Crystal; Space group; Case; Theory; Result
Ni5Mn; No. 65; [100]–[010] shear strain: +1.12%; DFT-HSE06; net magnetic moment 1.33 μB per atom
Nb4Mo; I4/m; -0.5% biaxial strain in the (001) plane; HSEsol; density of states within about 0.2 eV of the Fermi level 0.964 states/eV per atom
cubic cesium silver bismuth chloride; -; -; DFT-PBEsol; lowest optical phonon at the zone centre (negative if imaginary) 10.82 cm⁻¹
CsAgHgSe2; I-4m2; -; DFT-PBEsol; "elastic constant C11 60.42 GPa; elastic constant C12 12.96 GPa; elastic constant C13 18.37 GPa; elastic constant C33 35.20 GPa; elastic constant C44 -1.54 GPa"